Computed values

According to PBEsol, K2PdHg2Cl8 (C2/m) (+3% equibiaxial strain in (100), other strain components zero) has an energy relative to the unstrained cell of 2.945 meV/atom and a mean in-plane stress, positive in tension of 0.667 GPa.